Tl2ThTe3 (C2/m), temperature: 300, doping: 20 / r2SCAN's bands with HSE06's correction to the gap (with spin-orbit coupling) / calculated band gap with SOC (negative for band overlap): 1.56 eV